First-principles data

second intermediate state on the reaction path for Ga–As bond rupture by HF in water-solvated Ga(OH)2(H2O)-AsH2 (cluster model for GaAs), 2 further explicit waters, etchant at 1 mol/L, a path on which the metal first binds the new group; at this point: with the bond whole and a new group other than water on the metal; B3LYP-D4/C-PCM; Ga-As distance (bond to the leaving group): 2.799 Å; Ga-F distance (new bond): 1.840 Å; angle between the new bond and the bond to the leaving group: 86 degrees